compound; space group; functional; result; expt.
Fe₃CrO₆; R3; PBE+U; calculated density 5.04 g cm⁻³; -
Rb2O2; Immm; r²SCAN+rVV10; "calculated density 3.92 g cm⁻³; decomposition energy ΔE_d (compound minus competing phases) -105 meV per atom; energy of cohesion 3.02 eV atom⁻¹"; density = 3.65 g/cm³ (273 K)
PrFeRu₃Si₄; I4/mmm; DFT-r2SCAN; "calculated density 7.70 g cm⁻³; electronic DOS g(E_F) 0.353 per eV per atom"; -
NiAl₂S₄; P3̄m1; r²SCAN+rVV10; "calculated density 2.96 g cm⁻³; decomposition energy ΔE_d (compound minus competing phases) 8 meV per atom; energy of cohesion 4.56 eV atom⁻¹"; -